Q: What does PBE give for NiAg3 in Pmm2?
A: The density of states within about 0.2 eV of the Fermi level is 0.619 states/eV per atom.

Q: What does rSCAN give for SrLi4CTe in R3m (9 GPa)?
A: The calculated band gap is 0.30 eV.

Q: What does MACE-MPA-0 (machine-learned potential) give for Co2FeCd in P4/mmm?
A: The shear modulus (Hill average) is 68.35 GPa, the Young's modulus (Hill average) is 177.1 GPa, the elastic constant C11 is 229.4 GPa, the elastic constant C12 is 105.5 GPa, the elastic constant C13 is 120.5 GPa and the elastic constant C33 is 161.1 GPa.

Q: What does SevenNet-l3i5 (machine-learned potential) give for ZnSnPAs in I2_12_12_1 (ε_[001] = +0.75%, uniaxial)?
A: The energy relative to the unstrained cell is 0.215 meV/atom and the uniaxial stress, positive in tension is 0.374 GPa.